Calculated properties

According to r²SCAN on HSE06 geometries, a substitutional Ag impurity in diamond cubic silicon (charge 0, spin 1/2, about Cs symmetry, nucleus: Si with 4 Si at 2.35 to 2.37 Å, 2.35 Å from the atom with the most spin, mean of 2 alike) (remark: not the lowest state that a search found; not HSE06's ground state; may be spin-contaminated; sensitive to the k-mesh) has a Voronoi atomic spin population ρ of -0.016 electrons.